| crystal | system | theory | remark | result |
|---|---|---|---|---|
| a-Al2O3 with an OH site density of 7.2 sites/nm² | reaction O-[C5H15N2Si]* + MoO2Cl2 → O-MoO2Cl* + [C5H15N2Si]Cl at a full inhibitor layer of tris(dimethylamino)(methyl)silane (bound by SiMe(NMe2)3 + H* → SiC5H15N2* + C2H7N; 1.8 per nm²), less one molecule per cell,, in-plane cell area 1.11 nm² | optB88-vdW//r²SCAN+rVV10 | not checked against measurements; an unconfirmed saddle; one patch of a glass that a learned potential made; the slab has a lower form | apparent barrier (transition state vs. separated reactants) -0.38 eV; activation energy from the adsorbed state 1.09 eV |
| gas-phase reaction Hf(CH3)2Cp2 + SiF(OSiH3)3 → Hf(CH3)Cp2F + Si(CH3)(OSiH3)3 | second reactant: a molecular model of a fluoride; surface modeled: silica | PW6B95-D3(BJ)//ωB97X-D3(BJ) | not checked against measurements | enthalpy of reaction at 298 K -73.4 kJ/mol |
| substrate-free 1L 2H-MoSe2 with one N adatom | - | HSE06 | the same atoms are lower as another defect; not checked against measurements | binding energy of the free neutral atom to the sheet (positive if bound) 0.15 eV |
| Zr(NMe2)4 adsorbed on bare Mo(110) | coverage 0.89 per nm², intact | r²SCAN+rVV10 | - | shortest N(adsorbate)-Mo(surface) bond length 2.27 Å; largest change in zirconium-nitrogen bond length on adsorption 0.158 Å; largest change in carbon-nitrogen bond length on adsorption 0.026 Å; largest change in carbon-hydrogen bond length on adsorption 0.026 Å |
| isolated neutral Si–Ru atom pair | lowest-lying state found, unrestricted orbitals | scalar-relativistic r²SCAN | - | expectation value of the S² operator with the atoms 0.2 Å apart 2.05; expectation value of the S² operator with the atoms 0.25 Å apart 2.04; expectation value of the S² operator with the atoms 0.3 Å apart 2.03; expectation value of the S² operator with the atoms 0.35 Å apart 2.10; expectation value of the S² operator with the atoms 0.4 Å apart 0.00; expectation value of the S² operator with the atoms 0.45 Å apart 0.00 |
| T-phase (P4mm) KNbO3 (001) layer between two grounded Pd (001) contacts | 17 cation planes thick, ending in KO, fcc Pd strained to fit the film, abrupt single-domain model | HSE06 band edges on the r²SCAN+rVV10 line-up | this method missed its lab check | electron SBH at the interface on the tail side of the polarization vector 1.78 eV; n-type Schottky barrier with polarisation pointing towards the interface 0.99 eV; hole barrier height for polarization directed away from the interface 1.13 eV; hole Schottky barrier height with polarization pointing toward the interface 1.92 eV |
| gaseous RuOI2⁻ | doublet, anion of: diiodooxoruthenium | ωB97X-D3(BJ) | - | zero point energy (ZPE) 0.112 eV |
| Li adatom on free-standing DV-graphene with 4 rim C atoms exchanged for O | - | rev-vdW-DF2 on r²SCAN+rVV10 geometries | the same calculation in r2SCAN+rVV10 missed its lab check | −ΔE_ads at the most stable site, relative to the free atom 2.69 eV; most favorable site energy, adatom on the perfect sheet as reference -1.38 eV |